## H-terminated Si(100)-(2×1) (one H per dimer atom), band of the bend of SiH bonded to three Si (2 modes per cell) at the reacting site after the step Si-H* + MoO2Cl2 → Si-MoO2Cl* + HCl, supercell cross-section 1.2 nm²
r2SCAN+rVV10 results
remark: the product may have lower forms
lowest harmonic frequency in the band: 611 cm⁻¹
harmonic wavenumber of the highest mode in the band: 632 cm⁻¹

## α-cristobalite SiO<sub>2</sub>(101) slab bearing 4.9 single silanols (≡Si-OH) per square nanometer of surface, band of the antisymmetric deformation of CH3 bonded to N (8 modes per cell) at the reacting site after the step O-H* + HfCp(NMe2)3 → O-Hf(C5H5)(NMe2)2* + HNMe2, supercell cross-section 1.6 nm²
r2SCAN+rVV10 results
remark: such values missed their lab check in r2SCAN+rVV10; the product may have lower forms
lowest harmonic frequency in the band: 1440 cm⁻¹
harmonic wavenumber of the highest mode in the band: 1517 cm⁻¹

## β-Si<sub>3</sub>N<sub>4</sub>(0001) with 6.0 NH<sub>2</sub>/nm² and 6.0 NH/nm², band of the antisymmetric N-H stretch of weakly hydrogen-bonded NH2 bonded to Si (3 modes per cell) at the reacting site after the step N-H* + SiMe3(NMe2) → N-SiMe2(NMe2)* + CH4, supercell cross-section 1.5 nm²
r2SCAN+rVV10 results
remark: such values missed their lab check in r2SCAN+rVV10; the product may have lower forms
lowest harmonic frequency in the band: 3590 cm⁻¹
harmonic wavenumber of the highest mode in the band: 3616 cm⁻¹
harmonic vibrational frequency for an electric field normal to the surface: 3609 cm⁻¹
ω<sub>harm</sub> (E ∥ surface): 3604 cm⁻¹